Calculated properties

* alpha-quartz SiO<sub>2</sub> (P3<sub>2</sub>21, #154), S<sub>O</sub>-Sn<sub>Si</sub> pair, spin magnetic moments of 1 and 0 μB in charge states +3 and +2, respectively, metastable in charge state +3: HISS (remark: it has rearranged away from the named sites; one charge is never the lowest (negative U); an unsure charge correction; such values missed their lab check) lattice relaxation energy in charge state +3, starting from the relaxed structure of charge state +2 1.27 eV, Huang–Rhys factor in charge state +3, starting from the geometry of charge state +2 45, ħΩ (charge +3, +3/+2 configuration coordinate) 22 meV, lattice relaxation energy in charge state +2, starting from the relaxed structure of charge state +3 1.37 eV, Huang–Rhys factor in charge state +2, starting from the geometry of charge state +3 48, ħΩ (charge +2, +3/+2 configuration coordinate) 23 meV
* free-standing (110) slab of polar orthorhombic (Pca21) HfO<sub>2</sub> with 8 cation layers, 36 Å² surface cell with 1 O chemisorbed on each side in a peroxide configuration, polar along [001]: r2SCAN+rVV10 (remark: not checked against measurements; the k-mesh can miss a band edge) ionisation energy I (mean of top and bottom faces) 6.33 eV, E<sub>vac</sub> − E<sub>CBM</sub> averaged over both faces 3.05 eV, computed band gap (counting any surface states) 3.28 eV